When BaCdAsF (#129) is calculated with DFT-PBEsol (remark: doubtful: it includes the strain energy of another functional's geometry), the formation enthalpy is -1.85 eV per atom.
When NaLiMgGeO4 (Cm) (1 + 1 superlattice) is calculated with revPBE+D3(BJ) (remark: doubtful: it includes the strain energy of another functional's geometry), the formation enthalpy is -2.12 eV per atom.
We ran DFT-PBEsol on Hg2Zn2Se2TeS (#156) (1:1 superlattice) and found that its formation enthalpy is -0.36 eV per atom.
We ran PBE+D3(BJ) on a 2D sheet of YInCl2 and found that its formation enthalpy is -1.16 eV per atom.
When MnFe2Co (#47) is calculated with DFT (LDA), the formation enthalpy is 0.05 eV per atom.
When SnGeSeS (#8) (2:2 superlattice) is calculated with DFT-PBEsol, the formation enthalpy is -0.32 eV per atom.
When NaLiSb2Se4 (#25) (3:3 superlattice) is calculated with DFT (r2SCAN), the formation enthalpy is -0.69 eV per atom.
When TaMoW6 (#166) (1:1 superlattice) is calculated with DFT (r2SCAN), the formation enthalpy is -0.06 eV per atom.
When PdCoGeSi (Pm) is calculated with MACE-MPA-0 (machine-learned potential), the formation enthalpy is -0.38 eV per atom.
When Pt2NiPdSi4 (#6) (2:2 superlattice) is calculated with DFT-PBE, the formation enthalpy is -0.58 eV per atom.
When ThGeTe (#139) is calculated with DFT (r2SCAN), the formation enthalpy is -1.14 eV per atom.
When YNbO4 (#4) is calculated with DFT-PBE, the formation enthalpy is -3.10 eV per atom.
When VCo2Sn (#225) is calculated with PET-OMat-S (machine-learned potential), the formation enthalpy is -0.08 eV per atom.
When HfTiV2C2N2 (P4/mmm) (2 + 2 superlattice) is calculated with SCAN (remark: doubtful: it includes the strain energy of another functional's geometry), the formation enthalpy is -1.08 eV per atom.
We ran DFT (r2SCAN) on HfZrS2SeTe (#8) (1:1 superlattice) (remark: doubtful: it includes the strain energy of another functional's geometry) and found that its formation enthalpy is -1.54 eV per atom.
We ran PET-OMat-S (machine-learned potential) on InBNSb (#160) and found that its formation enthalpy is 0.10 eV per atom.
When MgCdSi2As4 (#82) is calculated with WC (remark: doubtful: it includes the strain energy of another functional's geometry), the formation enthalpy is -0.19 eV per atom.
We ran PBE+D3(BJ) on PtSeTe (#156) and found that its formation enthalpy is -0.38 eV per atom.
When TaWSe2S2 (#187) (2:2 superlattice) is calculated with DFT (LDA) (remark: doubtful: it includes the strain energy of another functional's geometry), the formation enthalpy is -0.92 eV per atom.
We ran DFT-PBEsol on Fe4CoCuNi2 (P4/mmm) (1 + 1 superlattice) (remark: doubtful: it includes the strain energy of another functional's geometry) and found that its formation enthalpy is 0.04 eV per atom.
When InGaPSb (#25) is calculated with DFT-PBE, the formation enthalpy is -0.15 eV per atom.
We ran WC on wurtzite InSb (remark: doubtful: it includes the strain energy of another functional's geometry) and found that its formation enthalpy is -0.07 eV per atom. In experiments on InSb (F-43m), the formation enthalpy is -31.13 kJ/mol, or -0.1613 eV/atom (298 K).
When tetragonal BaNi2As2 is calculated with DFT-PBE, the formation enthalpy is -0.66 eV per atom.
When Ti2HfSiS8 (Pmmm) (1 + 1 superlattice) is calculated with DFT-PBE (remark: doubtful: it includes the strain energy of another functional's geometry), the formation enthalpy is -0.99 eV per atom.
We ran DFT (LDA) on BaPBr (#9) (remark: doubtful: it includes the strain energy of another functional's geometry) and found that its formation enthalpy is -1.04 eV per atom.
When a 2D sheet of SnS2 is calculated with r2SCAN+D3(BJ) (remark: doubtful: it includes the strain energy of another functional's geometry), the formation enthalpy is -0.53 eV per atom.
When a 2D sheet of Bi2Te3 is calculated with RPBE+D3 (remark: doubtful: it includes the strain energy of another functional's geometry), the formation enthalpy is -0.19 eV per atom.
When InAl2As2Bi (#156) is calculated with PET-OMat-S (machine-learned potential), the formation enthalpy is -0.16 eV per atom.
When half-Heusler ZrPdSn is calculated with DFT-PBEsol, the formation enthalpy is -0.84 eV per atom.
When MgCu2-type CaAl2 is calculated with DFT (r2SCAN), the formation enthalpy is -0.36 eV per atom. Experiment gives it a formation enthalpy of -100 kJ/mol.
We ran SevenNet-l3i5 (machine-learned potential) on Sn4TeSSe2 (#123) (3:3 superlattice) and found that its formation enthalpy is -0.36 eV per atom.
We ran DFT-PBEsol on C15 CaIr2 and found that its formation enthalpy is -0.42 eV per atom.